Calculated properties

[r2SCAN meta-GGA] SrNi2Ge in P63/mmc: charge-current spin polarization Pj (majority spin positive) = 0.0 %
[PBEsol, Reuss's bound at 300 K] BaSi8 in R-3m: PBEsol Reuss bulk modulus KR at room temperature = 73.9 GPa
[r2SCAN meta-GGA] IrSiAs₃ in P2₁, no. 4: high-frequency dielectric constant ε∞ = 18.79, wavenumber of the softest optical phonon = 119 cm-1, highest optical phonon frequency for q → 0 including the nonanalytic term = 427 cm-1, highest principal index of refraction = 4.42, mean Born dynamical charge on Ir = -3.47 e
[r²SCAN+rVV10] Zn₂GeSe₄ in I4̄2m, no. 121: Fröhlich αh = 1.11, Eb of the large hole polaron = 31.0 meV, ⟨ħω_LO⟩ = 28 meV, ε_static (polaron model input) = 9.5
[DFT (PBEsol)] Hg₉(BO₃)₂ in R3̄, no. 148: magnetization M = 0.00 μB/atom
[r2SCAN meta-GGA] Li₂ScAl in Fm3̄m, no. 225: V/N = 16.8 Å^3/atom
[linear response in r²SCAN] Cu₂In in Fd3̄m, no. 227: dimensionless e-ph coupling constant = 0.26
[r2SCAN meta-GGA] KSc2F7 in Cmmm: E_f = -4.06 eV per atom
[r²SCAN+rVV10] MgAl2Se4 in R-3m (remark: without LO-TO splitting): ω_max(Γ) = 480 cm-1
[an optimally tuned hybrid with spin-orbit coupling] ScSBr in Pmmn: calculated bandgap energy = 3.80 eV
[DFT (PBE)] Li2PdZn in F-43m: E_f = -0.44 eV per atom
[r²SCAN+rVV10, from the Fermi surface] La₆Ge₃I₅ in C2/m, no. 12: average plasma frequency ωp = 1.69 eV